Computed values

We ran r2SCAN on LaTi3 in P-6m2 and found that its density of states within about 0.2 eV of the Fermi energy is 1.097 states/eV per atom, its unscreened plasma energy averaged over polarisation directions is 3.884 eV, its basal-plane Drude plasma energy ħω_p is 4.438 eV, its c-axis Drude plasma frequency is 2.424 eV, its directionally averaged resistivity–mean free path product is 11.61 10⁻¹⁶ Ω m² and its ρλ figure of merit for basal-plane transport is 9.203 10⁻¹⁶ Ω m².
When Mo2IrNi in I4/mmm is calculated with PBEsol, the density of states within about 0.2 eV of the Fermi energy is 0.949 states/eV per atom, the mean Fermi speed is 3.297 10⁵ m/s, the isotropic shear modulus μ (Hill approximation) is 131.2 GPa, the Hill-averaged Young's modulus is 343.4 GPa, the C11 is 384.7 GPa and the C12 is 268.7 GPa.
We ran r2SCAN on B2 VRu in Pm-3m, no. 221 (under biaxial strain of +1.5% in the (110) plane) and found that its density of states within about 0.2 eV of the Fermi energy is 1.586 states/eV per atom, its mean Fermi speed is 3.056 10⁵ m/s, its strain energy is 7.163 meV atom⁻¹ and its average in-plane normal stress (+ tensile, − compressive) is 5.514 GPa.
When tetragonal HfCu<sub>2</sub>Zn in P4/mmm, no. 123 (in the unit cell of HfIr<sub>2</sub>Zn) is calculated with PBEsol, the density of states within about 0.2 eV of the Fermi energy is 0.866 states/eV per atom, the unscreened plasma energy averaged over polarisation directions is 5.922 eV, the basal-plane Drude plasma energy ħω_p is 5.251 eV, the c-axis Drude plasma frequency is 7.075 eV, the directionally averaged resistivity–mean free path product is 7.512 10⁻¹⁶ Ω m² and the ρλ figure of merit for basal-plane transport is 8.995 10⁻¹⁶ Ω m².
When hexagonal TiZn<sub>2</sub> in P-62m, no. 189 (in the unit cell of ScZn<sub>2</sub>) is calculated with r2SCAN+SOC (remark: doubtful: the average over energy may be far from the value at the Fermi level itself, and can even change the other way), the density of states within about 0.2 eV of the Fermi energy is 0.635 states/eV per atom.
When cubic LiMoOsAl in F-43m, no. 216 (under biaxial strain of +1.2% in the (001) plane) is calculated with r2SCAN, the density of states within about 0.2 eV of the Fermi energy is 0.100 states/eV per atom, the strain energy is 3.387 meV atom⁻¹ and the average in-plane normal stress (+ tensile, − compressive) is 3.273 GPa.
When tetragonal SrFe<sub>2</sub>SiP in I4mm, no. 107 is calculated with LDA, the density of states within about 0.2 eV of the Fermi energy is 0.693 states/eV per atom.
We ran HSE06 on Hg2Al in Cmmm and found that its density of states within about 0.2 eV of the Fermi energy is 0.361 states/eV per atom.